DFT results

Co1 Si2 (space group Fm-3m, #225), randomly distributed H interstitials, 5.8 for every 100 atomic sites of the perfect crystal by PBEsol → d_min(H–H) 2.19 Å, minimum interatomic distance r_min for H-Co pairs 1.47 Å, minimum interatomic distance r_min for H-Si pairs 1.87 Å, d_min(Co–Co) 3.61 Å, minimum interatomic distance r_min for Co-Si pairs 2.23 Å, d_min(Si–Si) 2.54 Å
gas-phase reaction Fe(thd)2 → Fe(thd) + thd, thd: 2,2,6,6-tetramethyl-3,5-heptanedionato by PBE0-D3(BJ) → Fe-O bond length to the leaving ligand in the reactant 1.946 Å, total Mayer-Wiberg bond order to the leaving ligand 0.64, net Bader charge on the leaving group in the reactant -0.76 e, De to unrelaxed fragments 532 kJ mol⁻¹
amorphous InGaZnO4 of low density (4.75 g/cm³), O atom (of those within 4 Å) whose 1s level changes most at an O vacancy holding one H (charge -1; with two electrons trapped on metals) by LAK on r2SCAN geometries (remark: such values missed their lab check; a learned potential made the glass; some sites may ionize in a larger cell; some sites aren't minima in HSE06; some sites include a lasting rearrangement of the glass; most sites are probably less stable than at charge +1) → site-averaged magnitude of C_Q for ¹⁷O (24 sites) 3.94 MHz, 24-site minimum of the magnitude of C_Q = eQV_zz/h for O-17 1.89 MHz, max abs(C_Q) of ¹⁷O over 24 sites 6.06 MHz, 1σ width of the distribution of oxygen-17 quadrupolar coupling (C_Q) magnitudes over 24 sites 1.19 MHz, mean magnitude of the ¹⁷O quadrupolar coupling constant C_Q over the 3 sites coordinated by 1 Ga and 2 Zn 4.57 MHz, mean magnitude of the ¹⁷O quadrupolar coupling constant C_Q over the 3 sites coordinated by 2 In and 1 Zn 4.47 MHz
F-terminated amorphous Al2O3 (7.2 F nm⁻²), surface Al atom (bonded to 4 O and F; 6.3 Å below the adsorbate-free surface's top heavy atom) beside reacted AlMe3 (split into C2H6Al (on F) and CH3 (on Al)), adsorbate coverage of 0.90 per nm² by r2SCAN on r2SCAN+rVV10 geometries (remark: one small patch, and a learned potential made the glass; the surface is metastable, as it has a lower form; other products may be lower) → Bader effective charge of aluminum in the ground state 2.51 e, Q_Bader of Al (final state, incl. core-hole charge) 3.00 e
the gas-phase dissociation Mo(iPrCp)2H2 → Mo(iPrCp)H2 + iPrCp by ωB97M-V//ωB97X-D3(BJ) (remark: not checked against measurements) → 0 K bond dissociation energy 4.95 eV
isolated neutral Hf–Bi atom pair, unrestricted formalism, lowest electronic state obtained by scalar-relativistic r2SCAN → 2M_S at R = 0.45 Å 1, 2M_S at R = 0.5 Å 1, 2M_S at R = 0.6 Å 1, 2M_S at R = 0.7 Å 1, 2M_S at R = 0.8 Å 1, 2M_S at R = 0.9 Å 1
Ga dangling bond (backed by two As and one O) with added Cl near the interface of Al2O3 on Ga-terminated GaAs(001), depth 0.5 Å in GaAs from interface 2, between its lower cation-terminated (001) face and Al2O3 by r2SCAN (remark: one site in one model; the site was built around H, so may be tight; a lower structure may be missing; not checked against measurements) → energy gain on capture of a free Cl atom (positive if bound) without change of the charge state 0 3.82 eV, Cl BE w.r.t. isolated atom (Fermi level at GaAs VB maximum, positive = bound) 3.28 eV, E_bind(Cl) (isolated-atom reference, exothermic positive, EF at midgap of GaAs) 3.71 eV, binding energy with respect to free atomic chlorine for a Fermi level at the GaAs conduction-band edge (positive means favourable) 3.78 eV
dissociative attachment process e + ZrH2F → H⁻ + ZrHF in the gas phase by r2SCAN-D4//ωB97X-D3(BJ) (remark: not checked against measurements) → thermochemical threshold at 0 K 2.37 eV
OH-terminated amorphous SiO2 (4.1 OH nm⁻²), reaction O-H* + Ru(EtCp)2 → O-Ru(EtCp)* + EtCpH (Ru(EtCp)2 = bis(ethylcyclopentadienyl)ruthenium) at a full inhibitor layer of 1,2,4-triazole (bound by triazole + OH* → C2H2N3* + H2O; 3.4 per nm²), less one molecule per cell,, slab cell with a surface area of 1.45 nm² by r2SCAN+rVV10 (remark: one patch of a glass that a learned potential made; the slab has a lower form) → length of the reacting H–C bond in the transition-state structure 1.38 Å, length of the reacting Ru–O bond in the transition-state structure 2.22 Å, length of the reacting O–H bond in the transition-state structure 1.21 Å, shortest reacting Ru–C bond distance in the transition-state structure, of 5 2.21 Å, reacting Ru-C distance at the transition state, longest of 5 3.00 Å
w-AlN with 25% In on the cation sublattice, ordered as complete columns parallel to c, relaxed lattice, Al36In12N48 simulation cell by r2SCAN (remark: the same calculation in r2SCAN+rVV10 missed its lab check) → high-frequency dielectric constant perpendicular to the c axis 4.79, ε∞ (E ∥ c) 4.98
post-reactive complex for In(CH3)3 + SiCl4 → In(CH3)2Cl + SiCl3CH3 (ligand exchange, gas phase), spin-zero state by ωB97X-D3(BJ) → entropy with respect to the infinitely separated reactants (298 K, 1 bar) -155.4 J/(mol K), additional inter-reactant In–Cl bond distance 2.88 Å, MBO(In–Cl) for the additional bond between reactants 1 and 2 0.20, overall charge on the first reactant's atoms by Hirshfeld (stockholder) partitioning 0.19 e
Sn_Se point defect in suspended monolayer InSe by r2SCAN+rVV10 + SOC (remark: such values missed their lab check) → E(2+/1+) - E_VBM -0.61 eV, E_CBM - E(2+/1+) 2.66 eV, absolute (+2/+1) transition level (vacuum level = 0) -6.85 eV, E(1+/0) - E_VBM 0.18 eV, E_CBM - E(1+/0) 1.87 eV, absolute (+1/0) transition level (vacuum level = 0) -6.06 eV
hydroxylated m-ZrO2(-111) with 4.5 bridging OH/nm², methoxo(methyl)bis(methylcyclopentadienyl)hafnium adsorbed, slab cell with a surface area of 1.33 nm² by transition-state theory on rev-vdW-DF2//r2SCAN+rVV10 (remark: not checked against measurements; includes a rearrangement of the surface) → Arrhenius parameter Ea of molecular desorption at 250 °C 1.09 eV, base-10 logarithm of the rate constant for desorption of the intact molecule in s⁻¹ at 150 °C 8.6, base-10 logarithm of the rate constant for desorption of the intact molecule in s⁻¹ at 250 °C 11.1, base-10 logarithm of the rate constant for desorption of the intact molecule in s⁻¹ at 350 °C 12.8
Mg-doped wurtzite BeO with Mg on 25% of cation sites, stress-free, Be36Mg12O48 SQS supercell, one configuration, monodomain by PBEsol (remark: not checked against measurements) → stress-form piezoelectric constant (e33) 1.32 C m⁻², stress-form piezoelectric constant (e31) -0.55 C m⁻², stress-form piezoelectric constant (e15) -0.23 C m⁻², effective piezoelectric stress coefficient e31,f of a clamped film -1.06 C m⁻²
interstitial N2 in an amorphous In–Ga–Zn oxide with atomic ratio In:Ga:Zn = 1:3:2, at a void-edge site hosting molecular N2 at q = 0, neither N coordinated to a metal, EF = EC, N2 gas reference by r2SCAN (remark: a learned potential made the glass; not checked against measurements; without dispersion; one site in one model) → ΔEf (charge 0) 0.75 eV
Hf1 O4 Zr1 (space group Pc, #7), vacancy-C pair (V_O–C_O), polar orthorhombic phase, Hf and Zr in alternate (001) planes, charge -1, spin 1/2, on the O site with 1 Hf and 2 Zr at a mean 2.11 Å and the O site with 2 Hf and 2 Zr at a mean 2.19 Å, about C1 symmetry, nucleus: O with 2 Zr at 2.13 to 2.18 Å and 2 Hf at 2.13 to 2.28 Å, 2.18 Å from the atom with the most spin by PBEsol on HSE06 geometries (remark: this charge is never the stable one) → a_iso(¹⁷O) -16.4 MHz, oxygen-17 anisotropic hyperfine constant b, defined by A∥ = a + 2b -2.02 MHz, nuclear quadrupole coupling constant of ¹⁷O -1.11 MHz, Voronoi spin population of the atom 0.016 electrons
amorphous Ga-Zn-O (Ga:Zn = 1:5) by r2SCAN (remark: a learned potential made the glass) → mean Ga Bader charge 1.92 e, mean Zn Bader charge 1.29 e, mean O Bader charge -1.29 e
isolated neutral Si–Ge atom pair, lowest-energy state found, with respect to the isolated atoms by scalar-relativistic ωB97M-V (remark: not checked against measurements) → interatomic potential energy U(r) at r = 0.2 Å 8529.3 eV, interatomic potential energy U(r) at r = 0.25 Å 5340.0 eV, interatomic potential energy U(r) at r = 0.3 Å 3483.2 eV, interatomic potential energy U(r) at r = 0.35 Å 2347.9 eV, interatomic potential energy U(r) at r = 0.4 Å 1642.3 eV, interatomic potential energy U(r) at r = 0.45 Å 1190.3 eV
wz-Al0.75Sc0.25N with Zr and compensating vacancies on 6.25% and 2.08% of the cation lattice sites, respectively, (0001) film, εxx = εyy = 0%, single SQS cell (Al32Sc12Zr3N48) by r2SCAN+rVV10 → mean BEC of N perpendicular to c -2.76 e, mean Z*zz of N (z ∥ c) -2.97 e
bare WC(0001), ending in W, inhibitor layer of aniline (bound by aniline → C6H6N* + ½ H2), slab cell with a surface area of 0.88 nm² by r2SCAN+rVV10 (remark: this method missed its lab check on layers' densities and losses; another form of the layer is likelier) → reaction energy per molecule for raising the grafting density from 0 to 1.1 nm⁻² -2.32 eV, reaction energy per molecule for raising the grafting density from 1.1 to 2.3 nm⁻² -1.72 eV, reaction energy per molecule for raising the grafting density from 2.3 to 3.4 nm⁻² -0.62 eV, reaction energy per molecule for raising the grafting density from 3.4 to 4.6 nm⁻² 0.74 eV
the aqueous reaction SiF2(OSiH3)2 + H2O → SiH3(OH) + SiF2(OH)(OSiH3), undissociated molecules at 1 mol/L in pure water, no explicit solvent by ωB97M-V/SMD//B3LYP-D4 (remark: checked against only a few measurements) → Gibbs free energy change for the reaction at 25 °C 6.5 kJ mol⁻¹, electronic energy difference ΔEel (products minus reactants) 17.1 kJ mol⁻¹
CCHC(O)CHCCHC* → CCHCCHCO* + CHC* on Ru(0001) by rev-vdW-DF2 (remark: not checked against measurements) → energy change of the surface reaction, each species adsorbed on its own 0.13 eV
polar o-phase (Pca21) HfO2 (011) film with 5 layers of metal ions and vacuum on both sides, polar axis ∥ c, adsorbate-free by HSE06 on r2SCAN+rVV10 geometries (remark: not checked against measurements) → energy of the uncleaved crystal above the bulk monoclinic phase (space group P21/c) 72.4 meV per cation, vacuum level step across the film (positive-polarization side minus negative-polarization side) -1.65 eV
amorphous multicomponent oxide with In, Ga and Zn cations in a mole ratio of 1:2:1, O atom (bonded to 1 In, 1 Ga and 2 Zn; 2.73 Å from the defect) at an O vacancy holding one H (charge -1; as H on metal; the missing O was bonded to 1 In, 2 Ga and 1 Zn; nearest metals Ga at 1.8 Å, In at 2.0 Å, In at 2.2 Å, Zn at 2.5 Å and In at 3.2 Å) by r2SCAN (remark: not checked against measurements; a learned potential made the glass; the structure isn't a minimum in HSE06; metals trap two of the electrons, and in HSE06 such forms are almost never as stable as charge +1; without the cell's charged background, about 0.2 eV higher per unit of positive charge; with the core hole its sign may differ) → initial-state O 1s core-level binding energy shift relative to the O average in the defect-free film -0.23 eV, initial-state contribution to the O 1s binding energy shift, referenced to the same atom with no defect present -0.33 eV
the gas-phase reaction InCl2(Me-amd) → InCl(Me-amd) + Cl, Me-amd: N,N'-dimethylacetamidinato by a collision-limit estimate on r2SCAN-D4//PBE0-D3(BJ) (remark: not checked against measurements) → upper bound on log10(k∞/s⁻¹) at 200 °C -25.7, upper bound on log10(k∞/s⁻¹) at 300 °C -18.3, upper bound on log10(k∞/s⁻¹) at 400 °C -13.0
interstitial H near the interface of amorphous ZrO2 on amorphous SiO2, 0.8 Å into the amorphous SiO2 from interface 1, bonded to 1 O at charge +1, bonded to 1 Zr at charge -1 by HSE06 (remark: one site in one model; its depth differs with its charge) → total spin magnetization in charge state +1 0.00 μ_B, minimum bond length at the H atom (H–O bond), charge state +1 0.962 Å, IAO partial charge on H (charge state +1) 0.41 e
aqueous cleavage of the Si-B bond of Si(OH)3-BH3⁻ (a cluster model of boron-doped silicon) by OH⁻, 3 additional explicit water molecules, 1 M etchant, dissociative pathway by ωB97M-V/SMD//B3LYP-D4 (remark: this method missed its lab check; the change with temperature is unreliable; continuum solvation is poor at so high a charge) → ΔG‡ at 80 °C (maximum rise in G from the reactants or any prior minimum) 149.9 kJ mol⁻¹, decadic logarithm of the Eyring–Polanyi rate per bond in s⁻¹ at 80 °C with etchant at 1 mol dm⁻³ -9.3
OH-terminated amorphous Ta2O5 (4.7 OH nm⁻²), reaction O-H* + MoO2(acac)2 → O-MoO2(acac)* + Hacac (MoO2(acac)2 = bis(acetylacetonato)dioxomolybdenum), 1.27 nm² supercell, gas pressure 10 Pa by transition-state theory on r2SCAN+rVV10 (remark: this method missed its lab check on sticking probabilities; a higher saddle may lie on the way; a lower path may exist; one patch of a glass that a learned potential made; the slab has a lower form) → Arrhenius activation energy at 250 °C, relative to the adsorbed state 0.15 eV, log10 of the prefactor of the reaction from the adsorbed state in s⁻¹ at 250 °C 12.7, lg(k/s⁻¹) for the reaction starting from the adsorbed state, 250 °C 11.3, base-10 logarithm of the reverse rate coefficient in s⁻¹ at 250 °C 9.4, log10 of the reactive sticking coefficient at 250 °C 0.0
cleavage of hydrogen from surface-bound AlH(CH3)I, with Al(CH3)I and H both staying adsorbed, on Al3Ti(110) terminated by aluminum by r2SCAN+rVV10//rev-vdW-DF2 (remark: the same calculation in rev-vdW-DF2 missed its lab check) → ETS − EIS, with the adsorbed reactant as initial state 0.39 eV, energy of the activated complex relative to the reactant in the gas phase -1.71 eV
RuAl (space group Pm-3m), W on Al's site, rich limits set by the pure elements or spontaneous vacancies, ignoring other compounds by PBEsol on r2SCAN geometries (remark: not checked against measurements) → defect formation energy of dissolved W, Ru-rich chemical potentials, bulk W reference -0.92 eV, defect formation energy of dissolved W, Al-rich chemical potentials, bulk W reference 0.33 eV
isolated neutral C–Ar atom pair, lowest-energy state found, with respect to the isolated atoms by scalar-relativistic r2SCAN (remark: not checked against measurements) → interatomic potential energy U(r) at r = 2.4 Å -0.051 eV
amorphous In-Zn oxide (In:Zn = 1:5), Zn atom (bonded to 4 O; 3.44 Å from the defect) at an O vacancy holding one H (charge +1; as H on metal; the missing O was bonded to 4 Zn; nearest metals Zn at 2.0 Å, Zn at 2.1 Å, Zn at 2.2 Å, Zn at 2.6 Å and Zn at 3.6 Å) by HSE06 on r2SCAN geometries (remark: such values missed their lab check; a learned potential made the glass; includes a lasting rearrangement of the glass) → ⁶⁷Zn NMR quadrupolar coupling parameter C_Q 48.3 MHz